Calculations on cubic ordered Rb0.5K0.5Au (space group Fm-3m) (at p = 1 GPa) with DFT (PBEsol) (remark: without LO-TO splitting) yield a highest zone-center phonon of 117 cm-1. Calculations on orthorhombic Co2Fe5 (space group Fmmm) (ε_biax = +2.4% in the (001) plane, all other strains zero) with DFT (PBEsol) yield a calculated band gap of 0.00 eV. With DFT (LDA), we obtain for ZrGeO4 (space group R-3m) (+3.6% shear strain between [1-100] and [0001]) (remark: doubtful) a hole mass (harmonic mean over directions) of 2.323 m_e. Calculations on orthorhombic WZrMn2O8 (space group Amm2) with PET-OMat-S (machine-learned potential) yield a lowest optical phonon at the zone centre (negative if imaginary) of -167.9 cm⁻¹.